Computed values

| Crystal | Space group | Method | Largest persistent d-electron local moment in the paramagnet [μB] | Largest instantaneous d-shell magnetic moment [μB] | Quasiparticle mass renormalization |
|---|---|---|---|---|---|
| Rh-Sn compound RhSn₂ | I4/mcm | PBEsol+DMFT | 0.037 | 1.155 | 1.060 |
| 2H-niobium disulfide | P6₃/mmc | PBEsol+DMFT | 0.244 | 1.689 | 1.177 |